Simulation summary

When W$_{4}$Se$_{7}$Te (Cm, #8) (-0.8% uniaxial deformation along [010]) is calculated with GFN1-xTB (tight binding) (remark: doubtful), the electron effective mass is 0.49 m_e.
We ran DFT (LDA) on W2Mo2Se5Te3 (P3m1) (+1.2% shear strain between [11-20] and [1-100]) (remark: doubtful: the gap is so narrow that the bands may be inverted) and found that its electron effective mass is 0.67 m_e.
When the magnesium gallium aluminum selenide MgGaAlSe$_{4}$ (I$\bar{4}$, #82) (pressure: 4 GPa) is calculated with r2SCAN+D4 (remark: doubtful), the electron effective mass is 0.92 m_e.
When ScPbPBr$_{2}$ (P$\bar{6}$m2, #187) is calculated with r2SCAN+rVV10 (remark: doubtful), the electron effective mass is 1.73 m_e.
We ran vdW-DF-cx on vacancy-ordered double perovskite Cs$_{2}$SnCl$_{6}$ (Fm$\bar{3}$m, #225) (biaxially strained by +1.2% in the (001) plane) and found that its electron effective mass is 0.55 m_e.
We ran revTPSS on Al$_{3}$As$_{2}$Sb (C222, #21) and found that its electron effective mass is 0.16 m_e.
We ran r2SCAN+D3(BJ) on Na$_{4}$SSe (P4/mmm, #123) (biaxially strained by -1% in the (001) plane) and found that its electron effective mass is 0.29 m_e.
When MgCd4Zn3O8 (Pm) is calculated with revTPSS (remark: doubtful: the gap is so narrow that the bands may be inverted), the electron effective mass is 0.07 m_e.
We ran DFT-PBEsol on GeSi$_{9}$ (Cm, #8) (pressure: 1.5 GPa) and found that its electron effective mass is 0.26 m_e.
We ran DFT-PBEsol on SnGeSi$_{2}$O$_{8}$ (Cmm2, #35) and found that its electron effective mass is 0.31 m_e.
We ran GLLB-SC on a sheet of PtSe2 (+1.2% uniaxial strain in its plane, at right angles to a shortest lattice vector) (remark: doubtful) and found that its electron effective mass is 0.31 m_e.
When the magnesium hafnium oxide Mg$_{2}$Hf$_{3}$O$_{8}$ (P6$_{3}$mc, #186) is calculated with RPBE, the electron effective mass is 1.57 m_e.
When Sr$_{2}$HfSiO$_{6}$ (Fm$\bar{3}$m, #225) is calculated with DFT-r2SCAN, the electron effective mass is 0.74 m_e.
We ran PBE+D3 on K3Sb (P63/mmc) and found that its electron effective mass is 0.11 m_e.
We ran DFT-PBE on GeBiSb$_{3}$S$_{7}$ (P3m1, #156) and found that its electron effective mass is 0.21 m_e.
We ran RPBE on Mg$_{3}$F$_{2}$Br$_{4}$ (I4/mmm, #139) (biaxially strained by +1.2% in the (001) plane) and found that its electron effective mass is 0.38 m_e.
We ran PBE+D3(BJ) on Mg$_{2}$SbCl (R3m, #160) and found that its electron effective mass is 0.32 m_e.
We ran r2SCAN+D3(BJ) on the zirconium fluoride ZrF$_{4}$ (P2/c, #13) (remark: doubtful) and found that its electron effective mass is 3.38 m_e.
We ran RPBE on the hafnium titanium oxide Hf$_{2}$Ti$_{3}$O$_{10}$ (R$\bar{3}$m, #166) (remark: doubtful) and found that its electron effective mass is 1.80 m_e.
When the lithium ruthenium nitride LiRuN (P6$_{3}$mc, #186) is calculated with TPSS (remark: doubtful: the gap is so narrow that the bands may be inverted), the electron effective mass is 1.62 m_e.
We ran DFT-PBE on Sn$_{2}$GeSiO$_{6}$ (R3, #146) and found that its electron effective mass is 0.89 m_e.
We ran DFT-r2SCAN on the rubidium silver oxide RbAgO (I4/mmm, #139) and found that its electron effective mass is 0.57 m_e.
We ran PBE+D3 on GeSiC2 (P-4m2) (-1.5% biaxial strain in the (001) plane) and found that its electron effective mass is 0.29 m_e.
When the tungsten molybdenum selenide W$_{3}$MoSe$_{8}$ (Imm2, #44) (biaxially strained by +0.5% in the (001) plane) is calculated with PBE+D3(BJ) (remark: doubtful), the electron effective mass is 0.50 m_e.
When Si$_{5}$GeN$_{8}$ (Pm, #6) (+2.4% uniaxial deformation along [010]) is calculated with DFT (LDA), the electron effective mass is 0.50 m_e.
When ZrGeO4 (R-3m) (+2.4% shear strain between [1-100] and [0001]) is calculated with DFT-r2SCAN, the electron effective mass is 0.73 m_e.
When Li$_{5}$PS$_{4}$Cl$_{2}$ (Amm2, #38) is calculated with DFT-PBE, the electron effective mass is 1.26 m_e.
We ran PW91 on Na3CuI4 (P-43m) and found that its electron effective mass is 0.30 m_e.
As measured, AlSb (F-43m) has an electron mass of 0.39 m_e (300 K). When wurtzite AlSb (P63mc) is calculated with DFT-PBEsol, the electron effective mass is 0.15 m_e.
We ran DFT-PBE on Li$_{2}$BiAsF$_{12}$ (P$\bar{1}$, #2) and found that its electron effective mass is 2.01 m_e.
When Sc3In2Al3N8 (Cm) is calculated with SCAN (remark: doubtful), the electron effective mass is 1.36 m_e.
We ran DFT-PBE on the bismuth aluminum oxide BiAlO$_{3}$ (R3m, #160) (-0.75% uniaxial deformation along [11$\bar{2}$0]) and found that its electron effective mass is 0.31 m_e.